Simulation summary

[SevenNet-0+D3(BJ) (machine-learned potential)] Ba4CaO5 (I4/mmm): mean atomic volume = 20.1 Å3/atom